DFT results

## K3AgMg4(AsO4)4·4H2O (P1)
derived from HSE06, and from the study of self-trapping (r²SCAN, with the carrier's self-interaction removed), with any spin-orbit correction results
calculated energy gap, corrected for any spin-orbit coupling, minus the depth of the self-trapped hole (STH) state measured from the VBM: 1.86 eV

## Na4Ga3Ge3O12(OH) (R3c)
derived from HSE06, and from the study of self-trapping (r²SCAN, with the carrier's self-interaction removed), with any spin-orbit correction results
calculated energy gap, corrected for any spin-orbit coupling, minus the depth of the self-trapped hole (STH) state measured from the VBM: 1.81 eV

## K2ZnS2 (Ibam)
derived from HSE06, and from the study of self-trapping (r²SCAN, with the carrier's self-interaction removed), with any spin-orbit correction results
calculated energy gap, corrected for any spin-orbit coupling, minus the depth of the self-trapped hole (STH) state measured from the VBM: 2.77 eV

## Na2Ge2O5 (P21/c)
derived from HSE06, and from the study of self-trapping (r²SCAN, with the carrier's self-interaction removed), with any spin-orbit correction results
calculated energy gap, corrected for any spin-orbit coupling, minus the depth of the self-trapped hole (STH) state measured from the VBM: 2.63 eV

## KZn8GaAl10S24 (P1)
derived from HSE06, and from the study of self-trapping (r²SCAN, with the carrier's self-interaction removed), with any spin-orbit correction results
calculated energy gap, corrected for any spin-orbit coupling, minus the depth of the self-trapped hole (STH) state measured from the VBM: 1.80 eV

## K15Ga7Al8O28(NH2)F3 (P1)
derived from HSE06, and from the study of self-trapping (r²SCAN, with the carrier's self-interaction removed), with any spin-orbit correction results
calculated energy gap, corrected for any spin-orbit coupling, minus the depth of the self-trapped hole (STH) state measured from the VBM: 2.25 eV

## Cs3ScBr6 (R-3c)
derived from HSE06, and from the study of self-trapping (r²SCAN+rVV10, with the carrier's self-interaction removed), with any spin-orbit correction results
calculated energy gap, corrected for any spin-orbit coupling, minus the depth of the self-trapped hole (STH) state measured from the VBM: 2.40 eV

## Ba3Ta2O8 (R-3m)
derived from HSE06, and from the study of self-trapping (r²SCAN, with the carrier's self-interaction removed), with any spin-orbit correction results
calculated energy gap, corrected for any spin-orbit coupling, minus the depth of the self-trapped hole (STH) state measured from the VBM: 3.07 eV